Compound; Case; Functional; Remark; Defect-induced initial-state ΔE_B(Ti 2p) for one atom at a distance of 2.1 Å from the defect center [eV]; Defect-induced initial-state ΔE_B(Zr 3d) for one atom at a distance of 2.2 Å from the defect center [eV]; Defect-induced initial-state ΔE_B(O 1s) for one atom at a distance of 2.3 Å from the defect center [eV]; Defect-induced O 1s XPS binding energy shift in the initial-state approximation for the one atom of the lower-valued of 2 types located 2.6 Å from the center of the defect [eV]; Initial-state O 1s BE shift due to the defect for the atom with the higher of 2 distinct values 2.6 Å from its center [eV]; Defect-induced initial-state ΔE_B(N 1s) for one atom at a distance of 2.6 Å from the defect center [eV]
monoclinic ZrO2(010) between TiN(001) electrodes with 5.5 more O per nm²; "interstitial F (2.1 Å into the monoclinic ZrO2(010) from the electrode's outer plane; nearest its centre are F at 0.0 Å, Ti at 2.1 Å and Zr at 2.2 Å) in a stack"; PBEsol on r2SCAN geometries; "atoms' shifts narrowly missed their lab check; one small model of the interface; includes a wider rearrangement of the stack"; 0.31; 0.27; 0.10; -0.18; -0.11; -0.14